Calculated properties

PET-OMAD-S (machine-learned potential) run on Mg₄Ru₂CuAg (#123), 2/2 superlattice finished: volume = 15.2 Å³/atom
DFT-LDA run on Nb₄Co₆SiGe (#164), 1/1 superlattice finished: DOS near EF (about ±0.4 eV) = 1.163 states/eV per atom